hexagonal GaN, Ge_Ga-Li_Ga pair, q = -1, point group Cs / DFT (r2SCAN) / average Li–N bond length over 4 bonds to the defect Li: 2.031 Å / net integrated spin magnetization: 0 Bohr magnetons